Computed values

Compound, Space group, System, Method, Remark, Result
"SiO2(101) (α-cristobalite, 4.9 NH2/nm²)", -, "reaction N-H* + ZrCp(NMe2)3 → N-Zr(C5H5)(NMe2)2* + HNMe2 (first ligand exchange), 1.63 nm² surface cell", HSE06-D3(BJ)//r²SCAN+rVV10, "the surface is metastable, as it has a lower form", calculated thin-slab band gap including surface states before the reaction 6.01 eV; highest occupied level of the slab relative to the vacuum level before the reaction -6.71 eV; slab LUMO energy relative to vacuum before the reaction step -0.71 eV; calculated thin-slab band gap with surface states for the activated complex 3.98 eV; calculated thin-slab band gap including surface states after the reaction and removal of any gaseous product 4.35 eV; highest occupied level of the slab relative to the vacuum level after the reaction and removal of any gaseous product -5.16 eV
pristine amorphous HfO2 surface, -, "ligand transfer O* + CF4 → O-CF3* + F*, which hands F to a top Hf atom (originally bonded to 5 O), surface unit cell of 1.19 nm²", transition-state theory on ωB97M-V//r²SCAN+rVV10, not checked against measurements; a lower path may exist; one patch of a glass that a learned potential made, log10 of the rate per empty site in s⁻¹ for gas-phase reactant at 1 Torr crossing the barrier at 150 °C -15.0; log10 of the rate per empty site in s⁻¹ for gas-phase reactant at 1 Torr crossing the barrier at 250 °C -11.7; log10 of the rate per empty site in s⁻¹ for gas-phase reactant at 1 Torr crossing the barrier at 350 °C -9.5; log10 of the first-order rate constant in s⁻¹ for reaction of the adsorbed reactant at 150 °C -9.8; log10 of the first-order rate constant in s⁻¹ for reaction of the adsorbed reactant at 250 °C -5.6; log10 of the first-order rate constant in s⁻¹ for reaction of the adsorbed reactant at 350 °C -2.7
amorphous 1:1:2 indium-gallium-zinc oxide, -, "Ga atom (bonded to 4 O; 3.98 Å from the defect) at interstitial H (charge +1; as a hydroxyl; nearest metals In at 2.7 Å, In at 2.8 Å, Zn at 2.9 Å, Zn at 2.9 Å and Ga at 3.1 Å)", r²SCAN, such values missed their lab check; a learned potential made the glass, nuclear quadrupole coupling constant C_Q of ⁷¹Ga -12.3 MHz; EFG asymmetry parameter η 0.69
a-In-Ga-O (cation ratio In:Ga = 1:5), -, "O atom (neighbours Ga at 1.88 Å (which has 5 O), Ga at 1.91 Å (5 O), Ga at 1.95 Å (5 O)), non-defective cell, melt-quench realization 8, spectrum broadened by 1 eV, photon energies calibrated using the experimental ZnO peak", r²SCAN with half a core hole, such values missed their lab check; a learned potential made the glass, O K-edge absorption onset at a cross section of 0.25 Mb 532.43 eV; normalized first moment of the O K-edge XAS spectrum over 528–548 eV 539.62 eV; O K-edge XAS peak position (1st of 3 peaks) 534.6 eV; O K-edge photoabsorption peak location (no. 2 of 3) 539.1 eV; O K-edge absorption peak energy (3rd of 3 peaks) 542.8 eV
pristine (010) surface of β-Ga2O3, -, "ordered monolayer of the alcohol C12H26O (R-OH → RO* + H*, R = dodecyl, H* on a surface anion), grafting density 4.37 molecules/nm², 3 per simulation cell", rev-vdW-DF2, -, "N_gauche in the tails 0 per cell; average number of bonds between adsorbate and surface, N_b 1.33 per molecule; avg. bond length, adsorbate O to substrate Ga 1.92 Å"
diamond-cubic germanium, Fd-3m, "complex formed by a C substitutional and the H interstitial, at the measured lattice, charge 0, spin 1/2, about C3v symmetry, nucleus: C with 1 H at 1.11 Å and 3 Ge at 2.05 to 2.06 Å, part of the defect, 3.28 Å from the atom with the most spin", r²SCAN on HSE06 geometries, in a test radical the isotropic part was over 25% off the all-electron value, A_iso(¹³C) 91.1 MHz; b(¹³C) (where A∥ = a + 2b) 7.71 MHz
reaction CuCl* → Cu* + Cl* on Al/Cu-terminated θ-CuAl2(101), -, -, harmonic transition-state theory on RPBE//rev-vdW-DF2, it probably has a faster way to split, "log10 of the forward rate constant in s⁻¹ at 200 °C 11.7; log10 of the forward rate constant in s⁻¹ at 300 °C 11.8; log10 of the forward rate constant in s⁻¹ at 400 °C 11.9; log10 of the reverse rate constant in s⁻¹ at 300 °C, per site at unit coverages 10.2; log10 of the reactive sticking probability at 300 °C 0.0"
rhodium aluminide, Pm-3m, "diffusion of interstitial Br, HBr/H2 atmosphere at 1 bar per gas, treated as a dilute solid solution with no compound precipitation", r²SCAN+rVV10 + harmonic transition-state theory on rescaled r²SCAN geometries and vibrations, "not checked against measurements; the small cell strains the interstitial, raising its energy; the small cell strains the saddle, raising its energy", log₁₀ of the permeability Φ (atoms m⁻¹ s⁻¹) at 100 °C -127.7; log₁₀ of the permeability Φ (atoms m⁻¹ s⁻¹) at 400 °C -63.2; log₁₀ of the permeability Φ (atoms m⁻¹ s⁻¹) at 800 °C -33.3
cubic gallium(III) phosphide, -, "complex formed by Mg at the Ga position and O at the P position, charge -2, atom: O with 2 Ga at 1.90 Å and 1 Mg at 1.98 Å, part of the defect", r²SCAN ΔSCF, such values missed their lab check; one k-point can split like atoms by about 0.3 eV, "ΔE_B(O 1s) relative to O_P (q = +1) -1.72 eV; O 1s BE shift due to initial-state effects, relative to the O-on-P defect at q = +1 -2.07 eV; core-hole screening contribution to the O 1s binding-energy shift with respect to substitutional O_P with charge +1 0.35 eV"
monoclinic ZrO2, P21/c, "Mg on Zr's site, net spin 1 μB at charge +1 and 0 μB at charge 0", r²SCAN, "the same atoms are lower as another defect; the host also self-traps holes; from an extrapolated curve; such barriers missed their lab check, and real ones can be far lower", classical barrier for hole capture at charge state 0 (configuration-coordinate diagram) 0.11 eV; Marcus barrier height for hole trapping at the defect with charge 0 0.14 eV
4H-SiC, P63mc, "As on Si's site next to Ti on Si's site, in its lowest form at each charge", DD-r²SCAN, the pair may not be bound; not checked against measurements, "lowest diagonal component of the elastic dipole tensor in its principal axes, for charge state +1 and a Fermi level at the valence band edge (positive if it swells the crystal) 4.7 eV; intermediate principal value of the force dipole tensor (elastic dipole, positive for dilation of the crystal) in the +1 charge state, E_F at the valence band top 13.2 eV; maximum eigenvalue of the elastic dipole tensor P_ij for q = +1 and E_F = E_VBM (positive = expansive) 13.5 eV"
reaction MoCp2Cl2* → MoCpCl2* + (Cp)* on Mo(110) precovered with 6.8 Cl per nm², -, 1.75 nm² surface supercell, r²SCAN+rVV10//rev-vdW-DF2, "the same calculation in rev-vdW-DF2 missed its lab check on clean surfaces' barriers; the path may rise further; any barrier to entering the layer is left out; only an estimate, as no saddle converged", energy of the activated complex relative to the reactant in the gas phase -0.35 eV